{"compound": "Cu2WO4", "space_group": "P-1, no. 2", "method": "r2SCAN meta-GGA", "κL along a at 300 K (BTE, r2SCAN) [W/mK]": 1.59, "κL along b at 300 K (r2SCAN, phonon BTE) [W/mK]": 0.92, "κL,c(300 K) from DFT (r2SCAN) + phonon BTE [W/mK]": 1.22, "Λ50 at 300 K (phonon BTE, r2SCAN) [nm]": 8.8, "isotopically pure average lattice thermal conductivity at 300 K (r2SCAN, BTE) [W/mK]": 1.21, "relative weight of four-phonon processes in the scattering of heat-conducting phonons at 300 K (r2SCAN Boltzmann transport) [%]": 17.4}
{"compound": "Sr(N3)2", "space_group": "Fddd", "method": "r2SCAN meta-GGA", "κL along a at 300 K (BTE, r2SCAN) [W/mK]": 1.62, "κL along b at 300 K (r2SCAN, phonon BTE) [W/mK]": 1.83, "κL,c(300 K) from DFT (r2SCAN) + phonon BTE [W/mK]": 1.26, "Λ50 at 300 K (phonon BTE, r2SCAN) [nm]": 8.2, "isotopically pure average lattice thermal conductivity at 300 K (r2SCAN, BTE) [W/mK]": 1.57, "relative weight of four-phonon processes in the scattering of heat-conducting phonons at 300 K (r2SCAN Boltzmann transport) [%]": 47.0}
{"compound": "MgNb4O10", "space_group": "P1, no. 1", "method": "r2SCAN meta-GGA", "κL along a at 300 K (BTE, r2SCAN) [W/mK]": 6.36, "κL along b at 300 K (r2SCAN, phonon BTE) [W/mK]": 6.65, "κL,c(300 K) from DFT (r2SCAN) + phonon BTE [W/mK]": 5.31, "Λ50 at 300 K (phonon BTE, r2SCAN) [nm]": 47.1, "isotopically pure average lattice thermal conductivity at 300 K (r2SCAN, BTE) [W/mK]": 6.06, "relative weight of four-phonon processes in the scattering of heat-conducting phonons at 300 K (r2SCAN Boltzmann transport) [%]": 4.0}
{"compound": "KSi3As3", "space_group": "Pbam, no. 55", "method": "r2SCAN meta-GGA", "κL along a at 300 K (BTE, r2SCAN) [W/mK]": 1.29, "κL along b at 300 K (r2SCAN, phonon BTE) [W/mK]": 0.54, "κL,c(300 K) from DFT (r2SCAN) + phonon BTE [W/mK]": 6.01, "Λ50 at 300 K (phonon BTE, r2SCAN) [nm]": 16.5, "isotopically pure average lattice thermal conductivity at 300 K (r2SCAN, BTE) [W/mK]": 2.65, "relative weight of four-phonon processes in the scattering of heat-conducting phonons at 300 K (r2SCAN Boltzmann transport) [%]": 10.4}
{"compound": "chalcopyrite MgGeAs2", "method": "r²SCAN+rVV10", "κL along a at 300 K (BTE, r2SCAN) [W/mK]": 14.29, "κL along b at 300 K (r2SCAN, phonon BTE) [W/mK]": 14.29, "κL,c(300 K) from DFT (r2SCAN) + phonon BTE [W/mK]": 15.96, "Λ50 at 300 K (phonon BTE, r2SCAN) [nm]": 165.1, "isotopically pure average lattice thermal conductivity at 300 K (r2SCAN, BTE) [W/mK]": 15.17, "relative weight of four-phonon processes in the scattering of heat-conducting phonons at 300 K (r2SCAN Boltzmann transport) [%]": 9.8}
{"compound": "Si2Te", "space_group": "Cmcm, no. 63", "method": "r²SCAN+rVV10", "remark": "without scattering by electrons", "κL along a at 300 K (BTE, r2SCAN) [W/mK]": 25.11, "κL along b at 300 K (r2SCAN, phonon BTE) [W/mK]": 1.29, "κL,c(300 K) from DFT (r2SCAN) + phonon BTE [W/mK]": 17.29, "isotopically pure average lattice thermal conductivity at 300 K (r2SCAN, BTE) [W/mK]": 15.79, "lattice thermal conductivity along the most conductive direction at 300 K (BTE, r2SCAN) [W/mK]": 25.11}
{"compound": "TlLaI", "space_group": "R-3m", "method": "r²SCAN+rVV10", "κL along a at 300 K (BTE, r2SCAN) [W/mK]": 3.18, "κL along b at 300 K (r2SCAN, phonon BTE) [W/mK]": 3.18, "κL,c(300 K) from DFT (r2SCAN) + phonon BTE [W/mK]": 0.64, "Λ50 at 300 K (phonon BTE, r2SCAN) [nm]": 39.0, "isotopically pure average lattice thermal conductivity at 300 K (r2SCAN, BTE) [W/mK]": 2.34, "relative weight of four-phonon processes in the scattering of heat-conducting phonons at 300 K (r2SCAN Boltzmann transport) [%]": 12.6}
{"compound": "Cu2InBSe4", "space_group": "I-4, no. 82", "method": "r2SCAN meta-GGA", "κL along a at 300 K (BTE, r2SCAN) [W/mK]": 3.39, "κL along b at 300 K (r2SCAN, phonon BTE) [W/mK]": 3.39, "κL,c(300 K) from DFT (r2SCAN) + phonon BTE [W/mK]": 3.31, "Λ50 at 300 K (phonon BTE, r2SCAN) [nm]": 72.5, "isotopically pure average lattice thermal conductivity at 300 K (r2SCAN, BTE) [W/mK]": 3.43, "relative weight of four-phonon processes in the scattering of heat-conducting phonons at 300 K (r2SCAN Boltzmann transport) [%]": 10.0}